DFT results

Crystal  System  Functional  Remark  Result
TaI5 + BCl3 → TaClI4 + BCl2I (gas-phase ligand exchange)  -  PW6B95-D3(BJ)//ωB97X-D3(BJ)  not checked against measurements  reaction enthalpy at 298 K 16.8 kJ/mol
the aqueous cleavage of the Si-Si bond of SiH(OH)-SiH2 in the ring SiH(OH)(SiH2)5 (a cluster model of amorphous silicon) by HF  3 further explicit waters, etchant at 1 mol/L, associative path  PBE0-D3(BJ)/SMD//B3LYP-D4  this method missed its lab check  Gibbs energy of the reactant complex relative to the separated reactants (25 °C) 12.1 kJ/mol; Gibbs energy of the first transition state relative to the separated reactants (Si-F forms and 2 H transfers, 25 °C) 58.1 kJ/mol; Gibbs energy of the first intermediate relative to the separated reactants (adduct, 25 °C) 51.7 kJ/mol; Gibbs energy of the second transition state relative to the separated reactants (Si-Si breaks, 25 °C) 83.7 kJ/mol; Gibbs energy of the second intermediate relative to the separated reactants (with the bond broken and a new group on the center, 25 °C) 62.3 kJ/mol; Gibbs energy of the third transition state relative to the separated reactants (2 H transfers, 25 °C) 60.6 kJ/mol
amorphous In-Zn oxide (In:Zn = 1:1)  O atom (bonded to 3 In; 2.56 Å from the defect) at interstitial H (charge -1; as a hydroxyl; nearest metals Zn at 2.5 Å, In at 2.6 Å, In at 2.8 Å, Zn at 2.8 Å and In at 3.5 Å)  DFT (r2SCAN)  not checked against measurements; a learned potential made the glass; it may ionize in a larger cell; metals trap two of the electrons, and in HSE06 such forms are almost never as stable as charge +1; includes a lasting rearrangement of the glass; without the cell's charged background, about 0.2 eV higher per unit of positive charge; with the core hole its sign may differ  initial-state O 1s binding-energy shift (relative to its element's mean in the defect-free film) -0.01 eV; initial-state O 1s binding-energy shift (relative to the same atom without the defect) 0.22 eV
hydroxylated α-cristobalite SiO2(101) (single silanols, 4.9 OH/nm²)  band of the O-H stretch of hydrogen-bonded OH bonded to Si (one mode per cell) at the reacting site before the step Hf-O-H* + SiMe3(NMe2) → Hf-O-SiMe3* + HNMe2 (earlier: HfCl4 binds at O-H and loses Cl as HCl, then H2O replaces the grafted group's Cl with OH, releasing HCl (three times)), 1.6 nm² surface cell  rev-vdW-DF2  -  mean length of the stretching bonds 0.997 Å